Simulation summary

Within GGA-PBEsol, P substituting for N (site 1 of 5) in Ti<sub>2</sub>Nb<sub>4</sub>CN<sub>5</sub> (P1, no. 1) (1 out of 15) is found to have a density of states within about 0.4 eV of the Fermi level of 0.425 states/eV per atom. Au substituting for Zn in Ir<sub>2</sub>CoZn (Cm, no. 8) (1 out of 9) was studied in r²SCAN, where its density of states within about 0.4 eV of the Fermi level equals 0.732 states/eV per atom, its spin polarisation near the Fermi level equals -35.40 %, its net spin moment of the cell equals 26.25 μB and its largest spin moment on one atom equals 2.145 μB. Within DFT-LDA, Ga substituting for Co in Mg<sub>2</sub>FeCo<sub>3</sub> (R-3m, no. 166) (1 out of 12) is found to have a density of states within about 0.4 eV of the Fermi level of 1.147 states/eV per atom, a spin polarisation near the Fermi level of -33.42 % and a largest spin moment on one atom of 2.060 μB. PdZn7 (Fm-3m) was studied in HSE, where its density of states within about 0.4 eV of the Fermi level equals 0.213 states/eV per atom. Within GGA-PBEsol, a neutral Cr-on-Al antisite defect in Cr<sub>6</sub>AlP (Pm-3, no. 200) (32-site supercell) is found to have a density of states within about 0.4 eV of the Fermi level of 0.776 states/eV per atom. YB<sub>6</sub> (Pm-3m, no. 221) was studied in WC, where its density of states within about 0.4 eV of the Fermi level equals 0.125 states/eV per atom. Within GGA-PBEsol, Ba2Pt3CuGe4 (P-4m2) is found to have a density of states within about 0.4 eV of the Fermi level of 0.510 states/eV per atom. A neutral Zn vacancy defect in Sc<sub>4</sub>IrNi<sub>2</sub>Zn (R-3m, no. 166) (32-site supercell) was studied in DFT-LDA, where its density of states within about 0.4 eV of the Fermi level equals 0.688 states/eV per atom. A neutral Al-on-Sn antisite defect in Sc<sub>6</sub>AlSn (P4/mmm, no. 123) (32-site supercell) was studied in r²SCAN+SOC, where its density of states within about 0.4 eV of the Fermi level equals 1.389 states/eV per atom. A neutral Nb vacancy in CaNb2Ir2 (I4/mmm) (25-atom cell) was studied in HSE, where its density of states within about 0.4 eV of the Fermi level equals 0.451 states/eV per atom. I substituting for Se (3-fold site) in Rh<sub>4</sub>InSe<sub>8</sub> (F-43m, no. 216) (3.12% I-doped) was studied in HSE, where its density of states within about 0.4 eV of the Fermi level equals 0.444 states/eV per atom. Ga substituting for As in Pd7InSb2As2 (C2/m) (1 in 8) was studied in HISS, where its density of states within about 0.4 eV of the Fermi level equals 0.272 states/eV per atom. Within HSE, Y<sub>8</sub>SiTe<sub>3</sub>Se<sub>3</sub> (R-3m, no. 166) is found to have a density of states within about 0.4 eV of the Fermi level of 0.368 states/eV per atom. A neutral Sc-on-Rh antisite defect in ScNbRuRh (F-43m, no. 216) (32-site supercell) was studied in DFT-LDA, where its density of states within about 0.4 eV of the Fermi level equals 0.871 states/eV per atom. TiZrNiSi<sub>3</sub> (Pm, no. 6) was studied in HSE, where its density of states within about 0.4 eV of the Fermi level equals 0.400 states/eV per atom. Within HSE, a neutral Al-on-W antisite defect (site 3 of 4) in NbW<sub>4</sub>AlN<sub>6</sub> (P3m1, no. 156) (48-site supercell) is found to have a density of states within about 0.4 eV of the Fermi level of 0.412 states/eV per atom.